{"formula": "C26H12S8", "sg": "P-1", "xc": "rVV10", "remark": "doubtful", "conduction-band effective mass [m0]": 2.77}
{"formula": "In3Co", "sg": "P4_2/mnm", "case": "ε_biax = -0.8% in the (100) plane", "xc": "r2SCAN", "density of states within about 0.4 eV of the Fermi energy [states/eV per atom]": 0.402, "strain energy [meV atom⁻¹]": 1.348, "mean in-plane stress σ_∥ (positive = tensile) [GPa]": -1.292}
{"formula": "WO3", "sg": "P-42_1m", "case": "ε_biax = +1% in the (110) plane", "xc": "PBEsol", "strain energy [meV atom⁻¹]": 1.944, "mean in-plane stress σ_∥ (positive = tensile) [GPa]": 2.446}
{"formula": "NaK2SbO4", "sg": "I-4", "xc": "r2SCAN", "conduction-band effective mass [m0]": 0.48}